Calculated properties

Co (Fm-3m, #225), Ar_i migration, FM
functional: r2SCAN on rescaled RPBE geometries
remark: not checked against measurements; the small cell strains the interstitial, raising its energy; the small cell strains the saddle, raising its energy; this functional tends to overestimate metals' moments
migration barrier for diffusion in three dimensions (without zero-point energy): 0.68 eV
migration barrier for diffusion in three dimensions (with zero-point energy from RPBE): 0.66 eV

β-Ga2O3, N-H pair (N_O–H_i), oxygen site having 3 gallium neighbours, mean distance 1.87 Å, excess of spin-up over spin-down worth 1 μB at charge +1 and 0 μB at charge 0, charge 0 relaxed to a metastable form
functional: HISS
remark: one charge is never the lowest (negative U); the host also self-traps holes; such values missed their lab check
emission width at 0 K (hole capture at charge 0): 0.58 eV

aqueous cleavage of the Si-O bond of Si(OH)2-O in the ring Si(OH)2O(SiH2O) (a cluster model of strained SiO2) by two HF, with 3 extra water molecules treated explicitly, 1 mol L⁻¹ preassembled etchant, via an associative pathway
functional: PBE0-D3(BJ)/SMD//B3LYP-D4
remark: this method missed its lab check
Gibbs energy of the reactant complex relative to the separated reactants (25 °C): 17.2 kJ/mol
Gibbs energy of the first transition state relative to the separated reactants (Si-F forms and 4 H transfers, 25 °C): 35.2 kJ/mol
Gibbs energy of the intermediate relative to the separated reactants (adduct, 25 °C): -8.7 kJ/mol
Gibbs energy of the product complex relative to the separated reactants (25 °C): -94.9 kJ/mol

Si–O bond cleavage in the silicon oxynitride cluster model Si(NH2)2(OH)-OSiH3 by H2F3⁻ in aqueous solution, plus 3 explicit H2O, etchant conc. 1 M, proceeding associatively
functional: r2SCAN-D4/SMD//B3LYP-D4
remark: this method missed its lab check
Gibbs energy of the reactant complex relative to the separated reactants (25 °C): -8.2 kJ/mol
Gibbs energy of the first transition state relative to the separated reactants (Si-F forms, 25 °C): 14.6 kJ/mol
Gibbs energy of the first intermediate relative to the separated reactants (adduct, 25 °C): -46.1 kJ/mol
Gibbs energy of the second transition state relative to the separated reactants (H transfer, 25 °C): -24.0 kJ/mol
Gibbs energy of the second intermediate relative to the separated reactants (adduct, 25 °C): -44.2 kJ/mol
Gibbs energy of the third transition state relative to the separated reactants (Si-F forms, 25 °C): -24.2 kJ/mol

HfN (Fm-3m, #225), substitutional Pd impurity at the N site
functional: RPBE on r2SCAN geometries
remark: not checked against measurements
solution energy (against bulk Pd and N2): 5.62 eV

NH-terminated TiN(111) (1 ML of NH on the sites of the next N layer), Ti atom (in C6H18N3Ti; bonded to 3 N, and to 3 N of the surface) of the adsorbed product of the step N-Ti(NEtMe)3* + NH3 → N-Ti(NH2)(NEtMe)2* + HNEtMe (earlier: Ti(NEtMe)4 binds at N-H and loses NEtMe as HNEtMe), coverage = 1.08/nm2
functional: RPBE ΔSCF on r2SCAN+rVV10 geometries
remark: its lab check passed, but had no case like this; an idealized termination; its calibration, in a metal, may not carry over; the product may have lower forms; less sure for a transition metal in a compound
core-level Ti 2p3/2 binding energy (from the Fermi level, calibrated to one measured line): 455.67 eV

monoclinic ZrO2, Cl-Si pair (Cl_O–Si_Zr), charge 0, spin 1/2, on the O site with 3 Zr at a mean 2.09 Å, about C1 symmetry, nucleus: Zr with 7 O at 2.05 to 2.32 Å, 5.65 Å from the atom with the most spin
functional: hybrid DFT (HSE06)
remark: hardly checked against measurements for such a metal; this charge is never the stable one; the orbital term is left out, and may be large; the isotropic part lacks core polarization
axial ⁹¹Zr hyperfine coupling b (A∥ = a + 2b): 0.41 MHz

a-InGaZnO (In:Ga:Zn = 4:2:3), O atom (bonded to 1 In and 2 Zn; to 2 In and 2 Zn without the defect; 2.80 Å from the defect) at an O vacancy with one H 2.7 Å away (charge -1; as H on metal; the missing O was bonded to 1 In, 1 Ga and 1 Zn; the metals nearest to the vacant site are Zn at 1.8 Å, In at 1.8 Å, In at 2.8 Å, In at 2.9 Å and Ga at 3.1 Å)
functional: HSE06 on r2SCAN geometries
remark: such values missed their lab check; a learned potential made the glass; metals trap two of the electrons, and in HSE06 such forms are almost never as stable as charge +1
quadrupole coupling C_Q of ¹⁷O: -2.52 MHz

Ta + Pb system (two neutral atoms in free space), lowest-energy electronic solution found, vs. two non-interacting atoms
functional: scalar-relativistic ωB97M-V
remark: not checked against measurements
interaction energy (1 Å apart): 343.7 eV
interaction energy (1.1 Å apart): 220.8 eV

rutile GeO2, substitutional Co impurity at the Ge site, total magnetization (μB): 2 for q = -1, 3 for q = -2, metastable minimum for q = -1
functional: DD-r2SCAN
remark: a lower electronic state was found; such values missed their lab check
relaxation energy (charge -1, from the geometry of charge -2): 1.10 eV
Huang Rhys factor (charge -1, from the geometry of charge -2): 15
effective phonon energy (charge -1, along the -1/-2 configuration coordinate): 67 meV
relaxation energy (charge -2, from the geometry of charge -1): 1.19 eV
Huang Rhys factor (charge -2, from the geometry of charge -1): 16
effective phonon energy (charge -2, along the -1/-2 configuration coordinate): 67 meV

bare W(110) slab, F atom (bonded to 3 W of the surface) of reacted CF2 (split into CF (on W) and F (on W)), coverage = 0.88/nm2
functional: PBEsol ΔSCF on r2SCAN+rVV10 geometries
remark: its lab check passed, but had no case like this; other products may be lower
core-level F 1s binding energy (from the Fermi level, calibrated to one measured line): 684.96 eV

a-InGaZnO (In:Ga:Zn = 3:1:1), O atom (bonded to 2 In and 1 Ga at 1.84 to 2.18 Å), defect-free quenched configuration #6
functional: LAK on r2SCAN geometries
remark: such values missed their lab check; a learned potential made the glass
quadrupole coupling C_Q of ¹⁷O: 3.46 MHz

GaN(0001), with NH2 on three in four of the top Ga atoms and NH3 on the rest, after adsorbing 7.6 HCl per nm², reaction HCl(g) → HCl(surface, split or whole), 1.05 nm² cell
functional: RPBE//r2SCAN+rVV10
remark: not checked against measurements; a rebuilt layer, which a real surface needn't reach; the polar slab has an unscreened field
mean reaction energy (from zero up to this coverage): -1.05 eV
mean reaction energy (from 5.7 per nm² up to this coverage): -0.74 eV

α-Al2O3, interstitial Pt, μ_tot(q = +3) = 1 μB, μ_tot(q = +2) = 0 μB
functional: hybrid DFT (HSE06)
remark: the same atoms are lower as another defect; such values missed their lab check
relaxation energy (charge +3, from the geometry of charge +2): 1.54 eV
Huang Rhys factor (charge +3, from the geometry of charge +2): 26
effective phonon energy (charge +3, along the +3/+2 configuration coordinate): 50 meV
relaxation energy (charge +2, from the geometry of charge +3): 1.68 eV
Huang Rhys factor (charge +2, from the geometry of charge +3): 29
effective phonon energy (charge +2, along the +3/+2 configuration coordinate): 51 meV

the reaction CH3C(O)CHC(CH2)O* + O* → CH2C(O)CHC(CH2)O* + OH* on Ir(100)
functional: harmonic transition-state theory on rev-vdW-DF2
remark: this method missed its lab check on barriers
log10 of the forward rate constant in s⁻¹ (200 °C, per site at unit coverages): 4.9
log10 of the forward rate constant in s⁻¹ (300 °C, per site at unit coverages): 6.4
log10 of the forward rate constant in s⁻¹ (400 °C, per site at unit coverages): 7.4
log10 of the backward rate constant in s⁻¹ (300 °C, per site at unit coverages): 2.1

gas-phase dissociation Co(EtCp)(OH)⁻ → Co(EtCp) + OH⁻
functional: ωB97M-V//ωB97X-D3(BJ)
remark: not checked against measurements
dissociation energy at 0 K: 3.48 eV